formula; symmetry; case; theory; remark; −eΔφ across the fault, going toward the cation face (φ = electrostatic potential) [eV]
InP; No. 186; (0001) ESF; LDA on r²SCAN geometries; -; -0.022
AlSb; F-43m; intrinsic stacking fault on (111); LDA on r²SCAN geometries; -; 0.007
AlN; No. 186; I_2 stacking fault on (0001); LDA on r²SCAN geometries; -; -0.559
InAs; No. 216; ISF lying in the (111) plane, under 2% tensile biaxial strain in the plane; HSE06 on r²SCAN geometries; the cell has little or no gap; 0.040
AlAs; No. 216; four-layer hexagonal inclusion on (111), both faces together; LDA on r²SCAN geometries; -; 0.092
GaP; F-43m; intrinsic stacking fault on (111); PBEsol on r²SCAN geometries; -; -0.012
ZnO; No. 186; (0001) I1 intrinsic stacking fault; HSE06 on r²SCAN geometries; -; -0.093
SiC; No. 216; ISF lying in the (111) plane, under 3% tensile strain along the plane's normal, counting the work against that constant stress; HSE06 on r²SCAN geometries; -; 0.190
CdTe; No. 216; ISF lying in the (111) plane; LDA on r²SCAN geometries; -; 0.003
GaN; No. 216; ISF lying in the (111) plane; PBEsol on r²SCAN geometries; -; 0.164
ZnSe; No. 216; ISF lying in the (111) plane; PBEsol on r²SCAN geometries; -; 0.008
GaAs; F-43m; intrinsic stacking fault on (111), under 2% compressive biaxial strain in the plane; LDA on r²SCAN geometries; -; -0.017
ZnS; No. 216; ISF lying in the (111) plane; LDA on r²SCAN geometries; -; 0.007
ZnTe; F-43m; intrinsic stacking fault on (111), under 3% tensile strain along the plane's normal, counting the work against that constant stress; HSE06 on r²SCAN geometries; -; -0.008
BeO; No. 186; I_2 stacking fault on (0001); LDA on r²SCAN geometries; -; -0.268
CdSe; No. 186; (0001) ESF; LDA on r²SCAN geometries; -; -0.057
InN; No. 186; I_2 stacking fault on (0001), under 3% compressive strain along the plane's normal, counting the work against that constant stress; PBEsol on r²SCAN geometries; -; -0.232
GaSb; F-43m; intrinsic stacking fault on (111); LDA on r²SCAN geometries; -; -0.021
CdS; P63mc; I3 (T2) stacking fault on (0001); LDA on r²SCAN geometries; -; -0.061
BN; No. 216; ISF lying in the (111) plane, under 3% tensile strain along the plane's normal, counting the work against that constant stress; HSE06 on r²SCAN geometries; -; 0.087